{"compound": "O vacancy near the interface of a SiO2 layer on the polar faces of GaN", "system": "interface 2, GaN (000-1) (N face)/amorphous SiO2, d = 2.7 Å into the SiO2, site bonded to 2 Si atoms", "method": "r²SCAN", "remark": "one site in one model; shallow levels aren't counted", "defect charge q stable over the whole GaN bandgap [e]": 2}
{"compound": "N dangling bond (backed by three Ga) with added H near the interface of Al2O3 on GaN(0001)", "system": "N-face GaN(000-1)/Al2O3, interface no. 2, 1.3 Å on the GaN side", "method": "r²SCAN", "remark": "one site in one model; shallow levels aren't counted; a lower structure may be missing", "defect charge q stable over the whole GaN bandgap [e]": 0.00}
{"compound": "an N vacancy near the interface of pseudomorphic Al0.25Ga0.75N on GaN(0001)", "system": "1.6 Å into the Al0.25Ga0.75N from interface 2, the N face, (000-1), of GaN against Al0.25Ga0.75N, at a site bonded to 1 Al + 3 Ga", "method": "r²SCAN", "remark": "one site in one model; shallow levels aren't counted", "defect charge q stable over the whole GaN bandgap [e]": 1}
{"compound": "an O vacancy near the interface of HfO2 on GaN(0001)", "system": "2.5 Å into the amorphous HfO2 from interface 1, the Ga face, (0001), of GaN against HfO2, at a site bonded to 3 Hf", "method": "HSE", "remark": "one site in one model; shallow levels aren't counted; a lower structure may be missing", "defect charge q stable over the whole GaN bandgap [e]": 2}
{"compound": "N dangling bond (backed by three Ga) with added H near the interface of Al2SiO5 on GaN(0001)", "system": "N-face GaN(000-1)/Al2SiO5, interface no. 2, 1.3 Å on the GaN side", "method": "HISS", "remark": "one site in one model; shallow levels aren't counted; a lower structure may be missing", "defect charge q stable over the whole GaN bandgap [e]": 0.00}
{"compound": "Si on Ga's site near the interface of Si3N4 on the polar faces of GaN", "system": "5.9 Å deep in GaN from interface 1, the Ga-polar (0001) face of GaN in contact with Si3N4, 4-fold N coordinated", "method": "TASK", "remark": "one site in one model; shallow levels aren't counted", "defect charge q stable over the whole GaN bandgap [e]": 1}